Calculated properties

SnB₂O₃Cl₂ [P31m, no. 157] | r2SCAN (remark: doubtful: it includes the strain energy of another functional's geometry) | ΔHf -1.66 eV atom⁻¹
Zr2SSe2Te [P3m1], on the lattice of Ge2SSe2Te | HSE06 | computed electronic band gap 0.00 eV
CoPt₈ [I4/mmm, no. 139] | PBEsol | transverse sound velocity vt of the polycrystalline aggregate 2.162 km s⁻¹ | elastic-constant Debye temperature TD 295.8 K
Li2GaBS4 [I-4] | r2SCAN | lowest zone-centre optic mode frequency (negative when imaginary) 135.3 cm-1